compound & symmetry & case & theory & remark & result & lab value \\
\hline
BaLa2GeSe2 & P-3m1 & - & r²SCAN+rVV10 & - & density 5.64 g/cm³; energy above competing phases 25 meV/atom; cohesive energy 5.26 eV/atom; states at Fermi level 0.06 per eV per atom & - \\
Ir4Si3As2Te3 & Pc & - & r²SCAN+rVV10 & - & magnetic moment 0.0 μB/atom & - \\
hcp zirconium & - & (21-30) facet & r2SCAN & - & surface energy 1.8 J/m2 & Zr (α (hcp), P63/mmc): mean surface energy 1.9 J/m² \\
tungsten diarsenide (WAs2) & C2/m & (20-1) facet, slab: large & the study of adsorption in BEEF-vdW (on RPBE's structures) & - & spread of the adsorption energy of H over BEEF-vdW's ensemble 0.05 eV; spread of the adsorption energy of CO over BEEF-vdW's ensemble 0.15 eV; spread of the adsorption energy of H less that of CO over BEEF-vdW's ensemble 0.13 eV & - \\
barium yttrium oxide (BaY2O4) & Pnma & - & the Bethe-Salpeter equation (on r²SCAN's bands) & - & binding energy of the lowest singlet exciton by the Bethe-Salpeter equation 0.444 eV; separation of the lowest singlet from the first that isn't dark 257 meV; height of the lowest singlet exciton above the lowest triplet 25.7 meV & - \\
Ba3Ge4 & P42/mnm & elements: metals & PBEsol & another defect is cheaper & energy of the cheapest swap of two unlike atoms 2.70 eV & - \\
BiIrSe & P213 & (210) surface & r2SCAN & - & surface energy 1.0 J/m2 & - \\
PtI2 & Im-3m & no spin & r²SCAN+rVV10 & - & density 6.86 g/cm³; cohesive energy 3.06 eV/atom & PtI2 (P21/c): density 7.65 g/cm³; PtI2 (phase not stated): cohesive energy 2.87 eV per atom (heats of formation) \\
YRh3O6 & C2/m & (11-2) facet & r2SCAN & - & surface energy 1.7 J/m2 & - \\
MgWSiO6 & P312 & (0001) facet & r2SCAN & - & ionization potential 6.2 eV & - \\
In24GeBi22Te & P4mm & - & r²SCAN+rVV10 & - & shear modulus 16 GPa; Young's modulus 42 GPa & - \\
ordered Mg0.5Zn0.5F2 & Cmcm & - & r2SCAN & - & density 3.60 g/cm³; energy above competing phases 122 meV/atom; cohesive energy 4.21 eV/atom & - \\
Sm2Pt2In & P4/mbm & - & r2SCAN & - & density 11.66 g/cm³; energy above competing phases 30 meV/atom; states at Fermi level 0.59 per eV per atom & - \\
Ba11Ga9C60 & Amm2 & - & r²SCAN+rVV10 & - & density 3.87 g/cm³; energy above competing phases 64 meV/atom; cohesive energy 6.57 eV/atom; states at Fermi level 0.27 per eV per atom & - \\
CsRb2Cu3(AsO4)2 & R-3m & (0001) facet & r2SCAN & - & ionization potential 4.4 eV & - \\
lead(IV) oxide (PbO2) & Pbca & - & r2SCAN & - & formation energy -0.9 eV/atom & PbO2 (P42/mnm): formation enthalpy -276.65 kJ/mol (298 K) \\